Simulation summary

## orthorhombic AgRu5Y6 [Immm, No. 71], (001) surface plane, film 7.2 angstroms in thickness
r²SCAN+D3(BJ)+SOC results
remark: doubtful: it includes the strain energy of another functional's geometry
E_surf: 2.06 J/m^2

## Cu2HgGeSTe3 [Cm], (010) surface, 4.2 Å film
SCAN+rVV10 results
remark: doubtful: it includes the strain energy of another functional's geometry
E_surf: 0.45 J/m^2

## tetragonal Zn3Rh4Sb [I4/mmm, No. 139], (100) surface plane, film 6.5 angstroms in thickness
PET-OMAD-S (machine-learned potential) results
E_surf: 1.50 J/m^2

## tetragonal GaPdRhBa2 [P4/nmm, No. 129], (100) surface plane, film 8.9 angstroms in thickness
DFT (PBEsol) results
E_surf: 0.74 J/m^2

## LaAuZn2 [Cmcm], (001) surface, 10.1 Å film
r²SCAN+D3(BJ)-ATM results
remark: doubtful: it includes the strain energy of another functional's geometry
E_surf: 1.26 J/m^2

## monoclinic Pd7V5 [C2/m, No. 12], (110) surface plane, film 10.3 angstroms in thickness
DFT (PBEsol) results
E_surf: 2.50 J/m^2

## monoclinic Nb2Fe2O7 [C2/m, No. 12], (010) surface plane, film 4.0 angstroms in thickness
DFT (PBEsol) results
E_surf: 0.51 J/m^2

## tetragonal Ru4NbTi3 [P4/mmm, No. 123], (110) surface plane, film 10.8 angstroms in thickness
GAM results
remark: doubtful: it includes the strain energy of another functional's geometry
E_surf: 2.83 J/m^2

## trigonal BiNiTe [P3m1, No. 156], (11-20) surface plane, film 12.0 angstroms in thickness
r²SCAN+rVV10 results
remark: doubtful: it includes the strain energy of another functional's geometry
E_surf: 0.83 J/m^2

## orthorhombic Cd2STe [Pmn21, No. 31], (100) surface plane, film 10.9 angstroms in thickness
DFT (r2SCAN) results
E_surf: 0.31 J/m^2

## monoclinic AgYS2 [C2/m, No. 12], (110) surface plane, film 11.5 angstroms in thickness
DFT (PBEsol) results
E_surf: 0.68 J/m^2

## tetragonal Hf4CN3 [P4/mmm, No. 123], (110) surface plane, film 6.8 angstroms in thickness
DFT (r2SCAN) results
E_surf: 1.66 J/m^2

## hexagonal BiAuSr [P-6m2, No. 187], (11-20) surface plane, film 14.3 angstroms in thickness
hybrid DFT (HSE06) results
remark: doubtful: it includes the strain energy of another functional's geometry
E_surf: 0.58 J/m^2

## Sc6Ru5Co [Immm], (001) surface, 6.7 Å film
DFT (PBEsol) results
E_surf: 2.18 J/m^2

## Ta3Mo [Pmma], (100) surface, 9.2 Å film
DFT (r2SCAN) results
E_surf: 2.68 J/m^2

## cassiterite (SnO2), (101) surface plane, film 10.7 angstroms in thickness
DFT (r2SCAN) results
E_surf: 1.75 J/m^2

## CuTeSe [P213], (001) surface, 9.4 Å film
DFT (LDA) results
remark: doubtful: it includes the strain energy of another functional's geometry
E_surf: 0.41 J/m^2

## tetragonal PbAu2Y2 [P42/mnm, No. 136], (100) surface plane, film 15.9 angstroms in thickness
PET-OMat-S (machine-learned potential) results
E_surf: 0.96 J/m^2

## monoclinic VCsCl6 [C2/m, No. 12], (010) surface plane, film 13.8 angstroms in thickness
HSE03 results
remark: doubtful: it includes the strain energy of another functional's geometry
E_surf: 0.03 J/m^2

## trigonal Ag3Co4Ir [P3m1, No. 156], (11-20) surface plane, film 6.7 angstroms in thickness
r²SCAN+rVV10 results
remark: doubtful: it includes the strain energy of another functional's geometry
E_surf: 1.85 J/m^2

## tetragonal PtTiO4 [I41md, No. 109], (100) surface plane, film 9.7 angstroms in thickness
MACE-MPA-0+D3(BJ) (machine-learned potential) results
E_surf: 1.29 J/m^2

## orthorhombic RuNbP [Pnma, No. 62], (001) surface plane, film 3.6 angstroms in thickness
DFT (PBEsol) results
E_surf: 2.71 J/m^2

## orthorhombic CoNbB2 [Pnma, No. 62], (010) surface plane, film 7.9 angstroms in thickness
DFT (r2SCAN) results
E_surf: 3.35 J/m^2

## orthorhombic TaZr3Si2 [Fmm2, No. 42], (110) surface plane, film 6.8 angstroms in thickness
rMS-RPBEl results
remark: doubtful: it includes the strain energy of another functional's geometry
E_surf: 2.24 J/m^2

## orthorhombic Ni3Pt3Co [Imm2, No. 44], (010) surface plane, film 9.0 angstroms in thickness
DFT (PBEsol) results
E_surf: 2.46 J/m^2

## tetragonal AlPtY2 [P4/mmm, No. 123], (110) surface plane, film 10.0 angstroms in thickness
hybrid DFT (HSE06) results
remark: doubtful: it includes the strain energy of another functional's geometry
E_surf: 1.20 J/m^2

## orthorhombic In2CuCa [Cmcm, No. 63], (010) surface plane, film 5.3 angstroms in thickness
MACE-MPA-0 (machine-learned potential) results
E_surf: 0.63 J/m^2

## monoclinic Pt2La5 [C2/c, No. 15], (001) surface plane, film 10.8 angstroms in thickness
WC results
remark: doubtful: it includes the strain energy of another functional's geometry
E_surf: 1.13 J/m^2

## orthorhombic Pt3Rb2S4 [Fmmm, No. 69], (110) surface plane, film 5.5 angstroms in thickness
DFT (r2SCAN) results
E_surf: 0.81 J/m^2

## monoclinic Al4Ni2NbTa [Cm, No. 8], (010) surface plane, film 9.4 angstroms in thickness
BEEF-vdW results
remark: doubtful: it includes the strain energy of another functional's geometry
E_surf: 1.97 J/m^2

## hexagonal SnPd [P63/mmc, No. 194], (10-10) surface plane, film 14.1 angstroms in thickness
optB88-vdW results
remark: doubtful: it includes the strain energy of another functional's geometry
E_surf: 1.03 J/m^2

## cubic Sc6Si2C [Fm-3m, No. 225], (111) surface plane, film 20.0 angstroms in thickness
PET-MAD-S 1.6 (machine-learned potential) results
E_surf: 1.32 J/m^2